Calculated properties

r²SCAN+rVV10 run on CaLiNaI4 [Imma, no. 74] finished: Li–I nearest-neighbor distance = 2.73 Å, Ca–I nearest-neighbor distance = 3.10 Å, Na–I nearest-neighbor distance = 3.14 Å
r²SCAN run on Au2SrSi2 [P4/nmm, no. 129] finished: Au–Si nearest-neighbor distance = 2.51 Å, Sr–Si nearest-neighbor distance = 3.34 Å
r²SCAN+U shifted to the HSE06 gap run on V2O3 [Pbca, no. 61] finished: refractive index in the long-wavelength limit = 2.50, ε_inf = 6.25, real refractive index (589 nm) = 2.94, double refraction at long wavelengths = 0.129, 589 nm birefringence = 0.355, direct absorption edge (α = 1 μm⁻¹) = 2.20 eV
r²SCAN run on In6Mg5 [C2/m, no. 12] finished: N_5s(E_F) of In in states/(eV·In atom) = 0.11, N_5p(E_F) of In in states/(eV·In atom) = 0.46
r²SCAN run on Zn5Ag4Sc [P4/mmm, no. 123] finished: net spin moment = 0.00 μB per atom
r²SCAN+rVV10 run on LaSr2LiTe4 [P2/m, no. 10] finished: electric field gradient V_zz at Li = 0.019 ×10²¹ V/m², EFG asymmetry parameter η at the Li site = 0.38, absolute value of the nuclear quadrupole coupling constant of lithium = 0.018 MHz, max. NQR freq. (Li) = 0.009 MHz, electric field gradient V_zz at La = -5.07 ×10²¹ V/m², EFG asymmetry parameter η at the La site = 0.22
r²SCAN run on AuPdCa2 [Fm-3m, no. 225] finished: reflectance (λ = 450 nm) = 52 %, reflectance (λ = 550 nm) = 68 %, reflectance (λ = 633 nm) = 74 %, reflectance (λ = 650 nm) = 74 %
r²SCAN+rVV10 run on SnHgK2S4 [C2, no. 5] finished: volume = 26.8 Å³/atom
r²SCAN shifted to the HSE06 gap run on UAg2Na2S4 [C2/m, no. 12] finished: calculated absorption threshold measured from the band-gap energy = 0.37 eV, direct absorption edge (α = 10 μm⁻¹) = 3.20 eV, absorption coefficient at 589 nm from direct transitions = 0.00 per μm, ideal solar cell efficiency η (thickness L = 0.5 μm, direct absorption) = 9.1 %
r²SCAN run on Ga4Cu9Sr [I4/mcm, no. 140] finished: N_4d(E_F) of Sr in states/(eV·Sr atom) = 0.51, N_3d(E_F) of Cu in states/(eV·Cu atom) = 0.15, N_4s(E_F) of Ga in states/(eV·Ga atom) = 0.072, N_4p(E_F) of Ga in states/(eV·Ga atom) = 0.69
r²SCAN+rVV10 run on C4H8Cl2O2Sn [P21/c, no. 14] finished: bulk-to-shear modulus ratio = 2.22, compressional wave velocity = 2.98 km/s, transverse wave speed c_T = 1.58 km/s, average sound velocity = 1.77 km/s, characteristic Debye temperature Θ = 230 K, minimum lattice contribution to the thermal conductivity = 0.66 W m-1 K-1
r²SCAN run on Zn5Au4Mn [P4/mmm, no. 123] finished: Au–Zn nearest-neighbor distance = 2.69 Å, Mn–Zn nearest-neighbor distance = 2.69 Å
r²SCAN+U run on ULi2Rb3Br9 [P-3m1, no. 164] finished: absolute value of the spin moment μ_S at the U site (SOC included) = 1.84 μ_B, total m_s (with SOC) = 1.90 μB per formula unit
r²SCAN run on Zr6C2O [Pnnm] finished: ΔH_f = -1.10 eV atom⁻¹
r²SCAN+U run on MnAcO4 [I41/amd, no. 141] finished: ΔH_f = -2.52 eV atom⁻¹
r²SCAN run on Y5Rh4In [P4/mmm] finished: rigidity modulus = 33.1 GPa, Young's modulus (Y) = 89.2 GPa, Poisson's ratio = 0.35, mass density = 7.57 g cm⁻³, bulk modulus = 96.3 GPa, universal anisotropy index A^U = 0.31